We ran r²SCAN on the aluminum interstitial in β-silicon nitride (remark: with one Si atom pushed out of its site) and found that its insertion voltage V_ins (one Al atom added) is -1.48 V and its volume change on inserting one Al atom is 8.6 Å^3.
We ran r²SCAN on the (221) V8N surface (C2/m, No. 12) and found that its vacuum work function is 4.7 eV.
We ran GGA-PBEsol on Hf3BN2 (Cmcm) and found that its V/N is 12 Å³/atom.
When Sr2RuN2 (I4/mmm, No. 139) is calculated with r2SCAN+rVV10, the computed Eg is 0.0 eV.
We ran r2SCAN+rVV10 on the (20-1) CsBiSiS4 surface (P2_1/c, No. 14) and found that its surface energy σ is 0.3 J m-2.
When BaIn2F8 (C2/m, No. 12) is calculated with r²SCAN, the bulk modulus is 106 GPa.
We ran r²SCAN on the (010) Er3Sb2Se surface (Immm, No. 71) and found that its molecular NH3 adsorption energy (DFT, r2SCAN) is -1.10 eV.
We ran HSE06 with spin-orbit coupling where it matters, over all directions on hexagonal praseodymium sesquioxide (remark: without spin-orbit coupling) and found that its electron band mass is 0.82 m0.
When ZrV3C (Pnma, No. 62) is calculated with r²SCAN, the heat of formation is -0.3 eV atom⁻¹.
When dibarium nitride (R-3m, No. 166) is calculated with r2SCAN+rVV10, the elongation of the equilibrium crystal shape is 1, the flatness of the equilibrium crystal habit is 1.006, the Wulff-shape surface energy Σγ_hkl A_hkl/ΣA_hkl is 0.35 J m-2 and the E_form (5 nm NP) is -0.536 eV atom⁻¹.
When YRuSi2 (P2_1/m, No. 11) is calculated with r²SCAN, the bulk modulus is 140 GPa.
We ran r²SCAN on Y4Pt3Si (P2_1/m, No. 11) and found that its density is 9.02 g/cc, its energy relative to competing phases is 22 meV/atom, its cohesion energy is 5.99 eV atom⁻¹ and its N(EF) is 0.62 per eV per atom.
We ran r2SCAN+U on MgMnGeO4 (P4_122, No. 91) and found that its density is 4.76 g/cc and its energy relative to competing phases is -6 meV/atom.
We ran r2SCAN+rVV10 on the (101) Ge5Se7 surface (C2/m, No. 12) and found that its surface energy σ is 0.3 J m-2.
When PbSn2Te3 (P-3m1, No. 164) is calculated with r2SCAN+rVV10, the heat of formation is -0.3 eV atom⁻¹.
We ran GGA-PBEsol on Ti4N5 (I4/m, No. 87) and found that its net magnetization is 0.0 μ_B/atom.